Calculated properties

According to transition-state theory on optB88-vdW//r2SCAN+rVV10, the reaction [C4H10O3Si]H* + MoCl5 → [C4H10O3Si]MoCl4* + HCl at a full inhibitor layer of butyltrihydroxysilane (bound by Si(nBu)(OH)3 → SiC4H11O3* + ½ H2; 5.4 per nm²) on bare tungsten(110) (at a gas pressure of 10 Pa, in a 1.48 nm² simulation cell) (remark: not checked against measurements; each molecule is taken to wait as the bound ion; from a constrained structure, not a true saddle; with estimated vibrations) has a base-10 logarithm of the reactive sticking coefficient, 400 °C of -11.3.